DFT results

| Compound | Space group | Case | Method | Remark | Result |
|---|---|---|---|---|---|
| HfSc2Au | P4/mmm | - | HISS | - | density of states within about 0.2 eV of the Fermi level 0.667 states/eV per atom; mean Fermi velocity 3.996 10⁵ m/s |
| ZnRh2Ba2 | R-3m | - | DFT-LDA | doubtful | density of states within about 0.2 eV of the Fermi level 0.714 states/eV per atom |
| orthorhombic CuSrO2 | - | under 5 GPa | mTASK | - | density of states within about 0.2 eV of the Fermi level 0.154 states/eV per atom |
| SnVTa | Imma | lattice parameters set to TaVAl values | optPBE-vdW | - | density of states within about 0.2 eV of the Fermi level 0.758 states/eV per atom |
| Al5CuRh4 | P4/mmm | - | mBEEF | - | density of states within about 0.2 eV of the Fermi level 0.225 states/eV per atom |
| NiNb | P4/nmm | - | r2SCAN meta-GGA | - | density of states within about 0.2 eV of the Fermi level 0.677 states/eV per atom; mean Fermi velocity 3.685 10⁵ m/s |
| La2TaNb3Ru4 | C222 | - | r2SCAN meta-GGA | - | density of states within about 0.2 eV of the Fermi level 0.758 states/eV per atom |
| CuRhMg4 | I422 | [110]–[001] shear strain: +4.5% | DFT-LDA | - | density of states within about 0.2 eV of the Fermi level 0.257 states/eV per atom |
| CuNiY2 | Amm2 | lattice parameters set to La2NiCu values | HSE06 hybrid DFT | - | density of states within about 0.2 eV of the Fermi level 0.647 states/eV per atom; mean Fermi velocity 3.934 10⁵ m/s |
| Mo2TaTi | F-43m | - | DFT-LDA | - | density of states within about 0.2 eV of the Fermi level 1.109 states/eV per atom; mean Fermi velocity 5.202 10⁵ m/s |
| GaLa2Te | R-3m | - | vdW-DF3-opt1 | - | density of states within about 0.2 eV of the Fermi level 0.692 states/eV per atom; mean Fermi velocity 3.348 10⁵ m/s |
| Hg2Be3S3Te2 | R3m | - | r2SCAN+D3(BJ)-ATM | - | density of states within about 0.2 eV of the Fermi level 0.049 states/eV per atom |
| In2TeSe | P4mm | - | r2SCAN meta-GGA | - | density of states within about 0.2 eV of the Fermi level 0.410 states/eV per atom; mean Fermi velocity 8.783 10⁵ m/s; Drude plasma energy (mean over directions) 5.756 eV; Drude plasma energy (in the basal plane) 6.312 eV; Drude plasma energy (along c) 4.440 eV; resistivity times mean free path, ρλ (mean over directions) 14.29 10⁻¹⁶ Ω m² |
| GaNiMo2 | F-43m | - | PBEsol+SOC | - | density of states within about 0.2 eV of the Fermi level 0.976 states/eV per atom |
| AgCu | P6/mmm | - | r2SCAN meta-GGA | - | density of states within about 0.2 eV of the Fermi level 0.299 states/eV per atom |
| tetragonal Pt2Si | - | -1.2% (100) biaxial strain | HSE12 | - | density of states within about 0.2 eV of the Fermi level 0.199 states/eV per atom; mean Fermi velocity 12.80 10⁵ m/s; energy relative to the unstrained cell 4.494 meV/atom; mean in-plane stress, positive in tension -3.921 GPa |
| AlCu2Si2 | P-3m1 | - | HISS | - | density of states within about 0.2 eV of the Fermi level 0.289 states/eV per atom |
| CuCd2Ti6 | Fmmm | uniaxially strained by +2.25% along [010] | HSE06 hybrid DFT | - | density of states within about 0.2 eV of the Fermi level 0.377 states/eV per atom |
| MnSi2 | Fm-3m | - | r2SCAN meta-GGA | - | density of states within about 0.2 eV of the Fermi level 0.449 states/eV per atom; mean Fermi velocity 6.035 10⁵ m/s; spin polarisation near the Fermi level -36.18 %; largest spin moment on one atom 2.094 μB |
| PdIrGeSi | Pmn21 | - | BEEF-vdW | - | density of states within about 0.2 eV of the Fermi level 0.249 states/eV per atom |
| SnPt3Sr2 | R-3m | lattice parameters set to Sr2Rh3Sn values | WC | - | density of states within about 0.2 eV of the Fermi level 0.483 states/eV per atom |
| Sc4Sb3Se | Pm-3m | lattice parameters set to Sc4As3Se values | r2SCAN meta-GGA | - | density of states within about 0.2 eV of the Fermi level 0.238 states/eV per atom |
| Ga3Ru2Sr | P6/mmm | lattice parameters set to CaRu2Ga3 values | DFT (PBEsol) | - | density of states within about 0.2 eV of the Fermi level 0.844 states/eV per atom; Drude plasma energy (mean over directions) 3.829 eV; Drude plasma energy (in the basal plane) 2.687 eV; Drude plasma energy (along c) 5.435 eV; resistivity times mean free path, ρλ (mean over directions) 15.07 10⁻¹⁶ Ω m²; resistivity times mean free path, ρλ (in the basal plane) 22.21 10⁻¹⁶ Ω m² |
| SnLaCd | P63/mmc | - | r2SCAN meta-GGA | - | density of states within about 0.2 eV of the Fermi level 0.637 states/eV per atom; Drude plasma energy (mean over directions) 3.253 eV; Drude plasma energy (in the basal plane) 2.888 eV; Drude plasma energy (along c) 3.882 eV; resistivity times mean free path, ρλ (mean over directions) 20.95 10⁻¹⁶ Ω m²; resistivity times mean free path, ρλ (in the basal plane) 28.90 10⁻¹⁶ Ω m² |
| Pd2CaPSb | I4mm | - | r2SCAN-L | - | density of states within about 0.2 eV of the Fermi level 0.392 states/eV per atom |
| Hf2AlSiGe | Imm2 | - | HSE06 hybrid DFT | - | density of states within about 0.2 eV of the Fermi level 0.324 states/eV per atom; shear modulus (Hill average) 76.78 GPa; Young's modulus (Hill average) 194.0 GPa; Poisson's ratio (Hill average) 0.263; longitudinal speed of sound in a polycrystal 5.055 km/s; transverse speed of sound in a polycrystal 2.865 km/s |
| Zr2CoIr3In2 | C222 | - | DFT-LDA | - | density of states within about 0.2 eV of the Fermi level 0.332 states/eV per atom |
| PtCuS2 | Pmna | - | MS-PBEl | - | density of states within about 0.2 eV of the Fermi level 0.307 states/eV per atom |
| CaLiIn5 | P4/mmm | on the lattice of CaZnIn5 | HSE06 hybrid DFT | - | density of states within about 0.2 eV of the Fermi level 0.408 states/eV per atom |
| CoNi2Mn | R-3m | - | DFT (PBEsol) | - | density of states within about 0.2 eV of the Fermi level 1.386 states/eV per atom; mean Fermi velocity 2.826 10⁵ m/s; spin polarisation near the Fermi level -26.27 %; shear modulus (Hill average) 125.8 GPa; Young's modulus (Hill average) 323.5 GPa; elastic constant C11 452.9 GPa |
| In4IrCuSr2 | Amm2 | - | vdW-DF2 | - | density of states within about 0.2 eV of the Fermi level 0.621 states/eV per atom |
| 3R-TaSe2 | - | - | rVV10 | - | density of states within about 0.2 eV of the Fermi level 0.846 states/eV per atom; mean Fermi velocity 2.511 10⁵ m/s |